{"compound": "Co(CO)2(NO)* fragmentation step giving Co(CO)2* + NO* on a CoSi2(110) slab with an Co/Si mixed termination", "method": "rev-vdW-DF2", "length of the breaking Co-N bond in the transition state [angstrom]": 2.38, "imaginary frequency of the transition state (magnitude, rigid slab) [cm^-1]": 135, "Bader charge on the adsorbate in the transition state (net) [e]": -0.44, "change in forward activation energy on including zero-point energy [eV]": -0.01}
{"compound": "CH3NH* → CH3* + NH* on Ni-terminated δ-Ni2Si(100) (b < a < c)", "method": "optB88-vdW//rev-vdW-DF2", "remark": "the same calculation in rev-vdW-DF2 missed its lab check", "activation energy from the adsorbed reactant [eV]": 1.72}
{"compound": "OH-terminated amorphous Al2O3 (7.2 OH nm⁻²)", "system": "reaction [C6H6N]* + MoOCl4 → Cl* + [C6H6N]MoOCl3 at a full inhibitor layer of aniline (bound by aniline + OH* → C6H6N* + H2O; 4.5 per nm²), less one molecule per cell,, 10 Pa gas pressure, 1.11 nm² cell", "method": "transition-state theory on HSE06-D3(BJ)//r²SCAN+rVV10", "remark": "not checked against measurements; from a constrained structure, not a true saddle; its electronic state is in doubt; one patch of a glass that a learned potential made; the slab has a lower form; with estimated vibrations", "log10 of the net turnover frequency in s⁻¹ at 250 °C, neglecting competing reactions": 4.2, "log10 of the net turnover frequency in s⁻¹ at 400 °C, neglecting competing reactions": 4.1, "log10 of the net turnover frequency in s⁻¹ at 550 °C, neglecting competing reactions": 3.8}
{"compound": "the gas-phase ion-pair formation e⁻ + WH → W⁺ + H⁻ + e⁻", "method": "PBE0-D3(BJ)//ωB97X-D3(BJ)", "remark": "not checked against measurements; includes a large, rough spin-orbit shift", "0 K thermochemical limit for the reaction [eV]": 9.98}
{"compound": "CF3COOH adsorbed on hydroxylated monoclinic HfO2(-111), with 2.3 terminal OH and 2.3 bridging OH per nm²", "system": "coverage 0.76 per nm², intact", "method": "ωB97M-V//r²SCAN+rVV10", "remark": "not checked against measurements; at best metastable, as a reacted form is lower in r2SCAN+rVV10; a bond of the surface opens", "E_ads (negative for stable adsorption) [eV]": -1.98}
{"compound": "a-InGaZnO4 (low density, 5.53 g/cc)", "system": "O atom (bonded to 2 In and 1 Ga; 3.28 Å from the defect) at interstitial H (charge -1; as a hydroxyl; nearest metals In at 2.5 Å, Ga at 2.6 Å, In at 2.8 Å, In at 2.8 Å and Zn at 2.9 Å)", "method": "DFT (r2SCAN)", "remark": "not checked against measurements; a learned potential made the glass; it may ionize in a larger cell; metals trap two of the electrons, and in HSE06 such forms are almost never as stable as charge +1; without the cell's charged background, about 0.2 eV higher per unit of positive charge; with the core hole its sign may differ", "ΔE_B(O 1s, initial state) with respect to the pristine-film O average [eV]": -0.05, "O 1s binding energy shift without final-state effects, relative to the same atom in the absence of the defect [eV]": 0.11}
{"compound": "interstitial fluorine in amorphous indium gallium zinc oxide (In:Ga:Zn = 10:1:1)", "system": "site occupied as fluoride at defect charge -1, In cations 2.16, 2.23 and 2.34 Å from F, electron chemical potential at the CBM, ½F2 reference state", "method": "DD-PBE0", "remark": "a learned potential made the glass; not checked against measurements; one site in one model", "energy of formation for charge state -1 [eV]": -3.23}
{"compound": "reaction Hdmap* → dmap* + H* on Ni/Si-terminated NiSi(010) (axes b < a < c)", "system": "Hdmap: 1-dimethylamino-2-propanol, dmap: 1-dimethylamino-2-propoxide", "method": "optB88-vdW//rev-vdW-DF2", "remark": "not checked against measurements", "ΔE_r (each adsorbed species calculated separately) [eV]": -1.33}
{"compound": "CHCHCHO* → CHCHCO* + H* on Cu(111)", "method": "rev-vdW-DF2", "remark": "not checked against measurements", "ΔE_r (each adsorbed species calculated separately) [eV]": 0.50}
{"compound": "additional Cl atom in a-Ta4N5", "system": "in one cell, at the highest saddle of the easiest endless path, with nearby atoms Ta 2.36, N 2.38, N 2.43, N 2.52, N 2.52, Ta 2.58, Ta 2.63, Ta 2.99 Å away, without zero-point energy", "method": "DFT (r2SCAN)", "remark": "not checked against measurements; a most stable site has a host atom moved to another place, and a lower one may have been missed; for H in metallic glasses such barriers are mostly above the measured ones; a learned potential made the glass", "diffusion activation energy [eV]": 3.83}
{"compound": "gas-phase silylation Ir(MeCp)(cod) + SiH4 → Ir(SiH3)(cod) + MeCpH", "system": "MeCpH: 1-methylcyclopentadiene, cod: 1,5-cyclooctadiene", "method": "PBE0-D3(BJ)//ωB97X-D3(BJ)", "remark": "not checked against measurements", "enthalpy of reaction at 298 K [kJ/mol]": 193.0}
{"compound": "PCl3 adsorbed on α-cristobalite SiO2(101) with 2.4 OSiMe3 and 2.4 OH per nm²", "system": "coverage 0.61 per nm², intact", "method": "r²SCAN+rVV10", "remark": "distant slab atoms move, so it may depend on the cell's size; one of several forms of this termination", "Q_Bader(adsorbate), net [e]": 0.00, "shift in the local vacuum level above the surface upon adsorption [eV]": 0.06}
{"compound": "gaseous SiMe2(NHtBu)", "system": "name: (tert-butylamido)dimethylsilicon", "method": "ωB97M-V//ωB97X-D3(BJ)", "Si 3p contribution to the orbital occupied by the extra electron at the optimized anion geometry [%]": 57, "Si 3s contribution to the orbital occupied by the extra electron at the optimized anion geometry [%]": 20, "H 1s contribution to the orbital occupied by the extra electron at the optimized anion geometry [%]": 9, "C 2p contribution to the orbital occupied by the extra electron at the optimized anion geometry [%]": 6, "proportion of the additional electron's orbital in the relaxed negative ion not described by the free atoms' occupied shells [%]": 4, "root-mean-square orbital radius r_rms of the excess electron (relaxed anion) [angstrom]": 1.9}
{"compound": "bare TiN(100)", "system": "reaction MoOCl4 → MoOCl3* + Cl* at a full inhibitor layer of butylphosphonic acid (bound by BuPO3H2 → PC4H10O3* + ½ H2; 5.6 per nm²), 1.78 nm² cell", "method": "r²SCAN+rVV10", "remark": "not checked against measurements; a surface atom is drawn up, over an unknown barrier; from a constrained structure, not a true saddle; its electronic state is in doubt", "transition-state energy relative to the separated reactants [eV]": 4.55, "shift of the transition-state energy by the inhibitor, inhibited less uninhibited surface, each at its best site [eV]": 10.00}
{"compound": "reaction Al(N(CH3)2)(Cp)* → Al(N(CH3)2)* + (Cp)* on Al-terminated θ-CuAl2(001)", "method": "optB88-vdW//rev-vdW-DF2", "remark": "this method puts whole depositions too far uphill", "ΔE_r (each adsorbed species calculated separately) [eV]": 0.32}
{"compound": "MoCl4* → MoCl3* + Cl* on Mo(110)", "method": "harmonic transition-state theory on r²SCAN+rVV10//rev-vdW-DF2", "remark": "the same calculation in rev-vdW-DF2 missed its lab check on barriers; the barrier may be too low, as DFT didn't follow the whole path; it probably has a faster way to split", "log10(k_f/s⁻¹) at 200 °C": 10.2, "log10(k_f/s⁻¹) at 300 °C": 10.8, "log10(k_f/s⁻¹) at 400 °C": 11.1, "log10 of the reverse reaction rate per site in s⁻¹ at unit coverages and 300 °C": 13.1, "common logarithm of the reaction probability per molecule striking the surface from the gas at 300 °C": 0.0}